{"formula": "potassium titanium chloride KTi2Cl6", "sg": "C2/m, #12", "xc": "r2SCAN+U+rVV10", "bulk modulus B [GPa]": 23}
{"formula": "Sc2MnFeGe2", "sg": "Ibam", "xc": "r²SCAN", "bulk modulus B [GPa]": 96}
{"formula": "Sc2Ir5B4", "sg": "Fmmm", "xc": "r²SCAN", "bulk modulus B [GPa]": 236}
{"formula": "Ag2TeSeS2", "sg": "Cc, #9", "xc": "r²SCAN", "bulk modulus B [GPa]": 28}